First-principles data

We ran r2SCAN on an In atom (bonded to 5 O at 2.11 to 2.23 Å) in amorphous InZnO_x (In/Zn = 2/1) (quenched sample no. 3, free of defects) (remark: such values missed their lab check, which had only other elements; a learned potential made the glass) and found that its ¹¹⁵In quadrupolar coupling constant C_Q is 263 MHz and its η_Q is 0.60. When hydroxylated bixbyite In2O3(111) (3.4 bridging OH per nm²) with adsorbed XeF2 (undissociated, 0.56 molecules/nm²) is calculated with rev-vdW-DF2//r2SCAN+rVV10 (remark: not checked against measurements; at best metastable, as a reacted form is lower in r2SCAN+rVV10), the adsorbate binding energy E_b (more negative = stronger binding) is -0.56 eV. We ran LC-ωPBE on an N(Ga)2(Al) dangling-bond defect near the interfaces of Si3N4 with the polar faces of Al0.25Ga0.75N (0.9 Å into the Al0.25Ga0.75N from interface 2, the N face, (000-1), of Al0.25Ga0.75N against Si3N4, total charge 0, reaction: N• + H2 → N-H + H) (remark: one path at one site in one model; an end point may not be fully relaxed; not checked against measurements) and found that its reaction energy for infinitely separated reactants and products is -0.45 eV. We ran ωB97X-D3(BJ) on gas-phase ligand exchange between WOF4 and In(CH3)3 to form WO(CH3)F3 and In(CH3)2F and found that its entropy of the singlet transition state for step 2 of 2 relative to the separated reactants at 298 K and 1 bar is -175.3 J/(mol K) and its change in zero-point energy from the free reactants to the transition state of step 2 of 2 on the singlet surface is 6.5 kJ/mol. When an aluminum-site vacancy neighboring ruthenium in an interstitial position in Ni2Al3 (space group P-3m1) (vacancy on the 2d Al site, in a hole beside the vacant site) is calculated with r2SCAN (remark: not checked against measurements), the formation energy relative to that of Ru on Al's site, at the 2d Al site is -0.16 eV, the relative formation energy of Ru (most stable site = 0) under extreme Ni-rich conditions, at which a native defect forms at no energy cost is 2.37 eV, the relative formation energy of Ru (most stable site = 0) under extreme Al-rich conditions, at which a native defect forms at no energy cost is 3.15 eV and the defect formation energy relative to the lowest-energy Ru site, with chemical potentials halfway between their extremes is 2.70 eV. When a C atom (bonded to H, 2 C and Ru; C-C 1.42 to 1.43 Å, C-Ru 2.13 Å; one of 7 alike) of intact adsorbed RuCp2 on pristine GaN(10-10) (adsorbed at a surface density of 1.01 × 10¹⁴ per cm²) is calculated with HSE06 ΔSCF on r2SCAN+rVV10 geometries (remark: not checked against measurements; partly dissociated, with a bond stretched by over 18%), the core-level C 1s binding-energy shift (relative to C bonded to H, 2 C and Ru in gaseous RuCp2) is -0.38 eV. We ran B2GP-PLYP-D3(BJ)//ωB97X-D3(BJ) on the gas-phase dissociative electron attachment e⁻ + Ni(allyl)(hfac) → Ni(allyl)⁻ + hfac (hfac: hexafluoroacetylacetonato) (remark: not checked against measurements) and found that its thermodynamic energy threshold E_thr at 0 K is 4.41 eV. When an O atom (neighbours Zn at 2.03 Å (which has 4 O), Zn at 2.14 Å (4 O), In at 2.16 Å (5 O), In at 2.18 Å (6 O); 2.6 Å from the defect) at an O vacancy holding one H (charge -1; as H on metal; the missing O was bonded to 3 In and 1 Zn; nearest metals In at 2.1 Å, In at 2.1 Å, In at 2.4 Å, Zn at 2.4 Å and Zn at 3.0 Å) in InGaZnO4 in the amorphous state is calculated with HSE06 ΔSCF on r2SCAN geometries (remark: not checked against measurements; a learned potential made the glass; it may ionize in a larger cell; metals trap two of the electrons, and in HSE06 such forms are almost never as stable as charge +1; without the cell's charged background, about 0.2 eV higher per unit of positive charge), the oxygen 1s core-level binding energy minus its mean value in the film without defects is -0.92 eV. When Y on Zr's site in HfZrO4 (space group Pc) (net spin 1 μB at charge 0 and 0 μB at charge -1) is calculated with HSE06 (remark: the same atoms are lower as another defect; the host also self-traps holes; from an extrapolated curve; such barriers missed their lab check, and real ones can be far lower), the hole capture barrier E_b (classical, CCD, initial charge state q = -1) is 0.04 eV and the E_b (Marcus), hole capture, q = -1 is 0.06 eV. We ran r2SCAN on an O atom (bonded to 1 In and 3 Zn; 2.95 Å from the defect) at two interstitial H from a split H2 (charge 0; as one H on metal and a hydroxyl; the metals nearest to either H are Zn at 1.6 Å, Zn at 1.7 Å, Zn at 2.5 Å, Zn at 2.5 Å and In at 2.7 Å) in amorphous InZnO_x (In/Zn = 1/3) (remark: such values missed their lab check; a learned potential made the glass; includes a lasting rearrangement of the glass) and found that its electric quadrupole coupling constant C_Q of the O-17 nucleus is 2.82 MHz and its η_Q is 0.11. We ran HSE06 on Ga_As near the HfO2/GaAs(110) interface (depth 5.2 Å into GaAs from interface 1 (top GaAs(110)/HfO2 interface), bonded to 4 Ga) (remark: one site in one model; this method missed its lab check) and found that its A_iso(69Ga) of the atom with the highest spin population, q = -1 is -35.5 MHz. When intact adsorbed BH3 on hydrogen-passivated Si0.5Ge0.5(100)-2×1 surface (one H on each dimer atom) (adsorbed at a surface density of 0.82 × 10¹⁴ per cm²) is calculated with r2SCAN on r2SCAN+rVV10 geometries (remark: one random arrangement of the alloy), the adsorbate-induced vacuum level shift relative to the adsorbate-free surface is 0.23 eV. We ran r2SCAN+rVV10 in VASP on HNMe2 adsorbed on fluorinated MgO(111), with 13.1 bridging F per nm² (undissociated, 1.09 molecules/nm²) (remark: not checked against measurements) and found that its adsorbate binding energy E_b (more negative = stronger binding) is -0.33 eV. We ran r2SCAN on chromium in an interstitial position neighboring aluminum on a lattice site in diamond cubic silicon (+1 charge state, slightly distorted from C3v to Cs) and found that its shortest Al–Si bond length at the defect (64-site supercell, single k-point) is 2.349 Å and its net spin magnetic moment is 4 μB. When aluminum-site yttrium neighboring oxygen-site chlorine in corundum (alumina) (charge +1, atom: Al with 5 O at 1.78 to 2.01 Å and 1 Cl at 2.14 Å, 2.1 Å from the defect) is calculated with PBEsol ΔSCF on r2SCAN geometries (remark: such values missed their lab check, which had only other elements), the ΔBE(Al 2p) vs. defect-free bulk is 0.36 eV. We ran optB86b-vdW on r2SCAN geometries on Cd solute in tantalum nitride (space group P-62m) (element-rich limits at μ_i = μ_i(pure element) or where a vacancy formation energy reaches zero, other compounds neglected) (remark: not checked against measurements; may not be converged with the cell's size; this route is in doubt) and found that its Ta-rich equilibrium activation enthalpy of interstitial diffusion, with its most stable site as the zero of energy is 9.57 eV and its N-rich equilibrium activation enthalpy of interstitial diffusion, with its most stable site as the zero of energy is 12.25 eV. When the etch step HF(g) → F (on 1 Mo) + H (on 1 N) (HF splitting its H-F bond, starting over Mo and N) on clean β-Mo2N(001) surface (periodic surface cell, 1.44 nm² in area) is calculated with RPBE//r2SCAN+rVV10 (remark: not checked against measurements; its electronic state is in doubt; r2SCAN+rVV10's magnetism here may be an artefact; the surface is metastable, as it has a lower form), the E(TS) − E(adsorbed state) is 0.13 eV, the TS energy relative to separated reactants is 0.07 eV and the activation energy of the reverse reaction is 0.83 eV. When carbon-site bismuth in Ti2CN (space group I4_1/amd) (alloy with ordered site occupancies) is calculated with PBEsol on r2SCAN geometries (remark: not checked against measurements), the solution energy of Bi relative to bulk Bi and diamond is 9.92 eV. When OH adsorbed on α-quartz SiO2(10-10) with 7.6 vicinal silanols per nm² (undissociated, 0.76 molecules/nm²) is calculated with rev-vdW-DF2//r2SCAN+rVV10 (remark: the same calculation in r2SCAN+rVV10 missed its lab check), the adsorbate binding energy E_b (more negative = stronger binding) is -0.60 eV. We ran transition-state theory on r2SCAN+rVV10 on a single V adatom on 4H-SiC(0001), with one H on each top Si atom (remark: this method missed its lab check on barriers) and found that its hop frequency per pathway in the easiest direction at 25 °C is 2.2e+10 s⁻¹, its hop frequency per pathway in the easiest direction at 100 °C is 6.9e+10 s⁻¹ and its hop frequency per pathway in the easiest direction at 250 °C is 2.5e+11 s⁻¹. We ran HISS + one-dimensional multiphonon theory with HSE06 coupling on oxygen-site nitrogen in rutile tin dioxide (N↑ − N↓ equivalent to 0 μB at q = +5 and 1 μB at q = +4) (remark: it has rearranged away from the named sites; the same atoms are lower as another defect; an unsure charge correction; from an extrapolated curve; other routes probably dominate; such values missed their lab check badly, and real capture can be far faster) and found that its direct multiphonon-emission cross section for conduction-band electron capture at 300 K, q = +5 is 1.7e-19 cm². We ran LDA on anatase TiO2 with 1 La for Ti and 1 Cl for O in 16 formula units (lowest arrangement found, stress-free, space group P1, the ideal anatase cell's axes a ≤ b) (remark: not checked against measurements; includes local shifts around the defects) and found that its average polar shift of Ti in the a direction is 0.020 Å, its b component of the average Ti polar displacement is 0.025 Å and its average polar displacement of Ti along c is 0.018 Å. When the reaction N-H* + Ti(OEt)4 → N-Ti(OEt)3* + EtOH (first ligand exchange) on β-Si3N4(0001) with respective NH2 and NH surface densities of 6.0 and 6.0 nm⁻² (simulation box cross-sectional area: 1.50 nm2) is calculated with rev-vdW-DF2//r2SCAN+rVV10 (remark: r2SCAN+rVV10 missed its lab check on barriers), the E_act (adsorbed reactants → TS) is 0.63 eV, the E_TS relative to the separated reactants is -0.26 eV, the reverse energy barrier from the product state before desorption is 0.15 eV and the overall energy barrier including desorption (largest rise from any state to a subsequent one) is 1.04 eV. When the Ir(100) surface carrying 20.4 adsorbed oxygen atoms per nm², with no termination before adsorption (periodic surface cell, 1.18 nm² in area) is calculated with RPBE//r2SCAN+rVV10 (remark: a rebuilt layer, which a real surface needn't reach; r2SCAN+rVV10 missed its lab check on level shifts; r2SCAN+rVV10's magnetism here may be an artefact; this coverage is unstable against its neighbours, or a lower structure was missed), the vacuum level relative to the Fermi level is 6.49 eV and the modification-induced work function change, ΔΦ is 1.09 eV.